DFT results

Within PET-OMat-S (machine-learned potential), GaAl4As5 (R3m) is found to have an E$_{form}$ of -0.45 eV/atom. VBr$_{2}$ (P$\bar{3}$m1) was studied in HSEsol (remark: not the ground state), where its largest single-site spin moment (m$_{max}$) equals 2.688 Bohr magnetons. Ga2SeS (R3m) (at 1.5 GPa) was studied in PET-OMat-S+D3(BJ) (machine-learned potential), where its mean atomic volume equals 21.9 Å^3/atom. GaCu$_{7}$ (P2/m) was studied in PET-OMAD-S (machine-learned potential), where its VRH shear modulus G equals 43.85 GPa and its Hill Young's modulus E$_{H}$ equals 119.1 GPa.